Computed values

DFT (LDA) run on VW₃CN₃ (space group Amm2) finished: electronic density of states near the Fermi level (within about 0.2 eV) = 0.418 states/eV per atom
DFT-HSE06 run on VNb₃C₂P₂ (space group P3m1) finished: electronic density of states near the Fermi level (within about 0.2 eV) = 0.295 states/eV per atom
HISS run on Pb₂HgSnSe₄ (space group P2/m) finished: electronic density of states near the Fermi level (within about 0.2 eV) = 0.045 states/eV per atom
DFT-r2SCAN run on PtNi₂Al₃ (space group P4/mmm) finished: electronic density of states near the Fermi level (within about 0.2 eV) = 0.368 states/eV per atom
r²SCAN+SOC run on Cs2HgCl (space group Cmcm) (remark: doubtful) finished: electronic density of states near the Fermi level (within about 0.2 eV) = 0.431 states/eV per atom
DFT (LDA) run on Ir₂CuZn (space group P4mm), +0.75% [100] uniaxial strain finished: electronic density of states near the Fermi level (within about 0.2 eV) = 0.787 states/eV per atom, mean Fermi velocity ⟨v_F⟩ = 3.523 10⁵ m/s, E_strained − E_unstrained = 0.585 meV per atom, σ_uniaxial (tensile > 0) = 1.558 GPa
SCAN+rVV10 run on Sr₂IrPtN₂ (space group Pmmm) finished: electronic density of states near the Fermi level (within about 0.2 eV) = 0.266 states/eV per atom
TM run on TiTeH₂ (space group R3̄m), at the lattice parameters of HfTeH₂ finished: electronic density of states near the Fermi level (within about 0.2 eV) = 0.178 states/eV per atom